{"formula": "4H-SiC", "sg": "P6₃mc, no. 186", "case": "sulfur-sulfur pair (S_C–S_C), 4H polytype, C(h) and C(k) sites, q = +1, S = 1/2, symmetry ~Cs", "xc": "r2SCAN on HSE06 geometries", "total carbon spin population [electrons]": 0.30, "total sulfur spin population [electrons]": 0.02, "total silicon spin population [electrons]": 0.68}
{"formula": "C", "sg": "Fd-3m", "case": "Mg on C's site next to N on C's site, charge +1, spin 1, about C3v symmetry", "xc": "PBEsol on HSE06 geometries", "total carbon spin population [electrons]": 1.87, "total magnesium spin population [electrons]": 0.12, "total nitrogen spin population [electrons]": 0.00}